Computed values

- O vacancy with 2 added F atoms near the amorphous HfO<sub>2</sub>/amorphous In<sub>3</sub>GaZn<sub>2</sub>O<sub>8</sub> interface, d<sub>int</sub> = 2.9 Å (in a-In<sub>3</sub>GaZn<sub>2</sub>O<sub>8</sub>, from interface #1): r²SCAN (remark: one site in one model; includes a wider rearrangement of the stack; a lower structure may be missing; not checked against measurements) BE (positive if bound) vs. 2 separate interstitial F 5.4 Å into a-In<sub>3</sub>GaZn<sub>2</sub>O<sub>8</sub>, E<sub>F</sub> set at the a-In<sub>3</sub>GaZn<sub>2</sub>O<sub>8</sub> VBM 1.38 eV, dissociation energy into 2 separate interstitial F atoms 5.4 Å into amorphous In<sub>3</sub>GaZn<sub>2</sub>O<sub>8</sub> (positive if bound), Fermi level at midgap in amorphous In<sub>3</sub>GaZn<sub>2</sub>O<sub>8</sub> 2.99 eV, binding energy (positive if bound) relative to 2 separate atoms of interstitial F 5.4 Å into the amorphous In<sub>3</sub>GaZn<sub>2</sub>O<sub>8</sub>, Fermi level at the CBM of amorphous In<sub>3</sub>GaZn<sub>2</sub>O<sub>8</sub> 2.99 eV